First-principles data

Task: estimate the HSE06-D3(BJ)//r2SCAN+rVV10 with a ωB97M-V cluster correction result for the etch step (*O)SiF3 + HCl(g) → *OH + SiClF3(g) (HCl breaking the last Si-O back bond; once the site has reacted with 2 HF) on α-cristobalite SiO<sub>2</sub>(101) with a surface NH<sub>2</sub> density of 4.9 nm⁻² (1.63 nm² cell) (remark: not checked against measurements; a better way to the gas may need less; the surface is metastable, as it has a lower form).
Answer: desorption energy of the gas-phase product 0.48 eV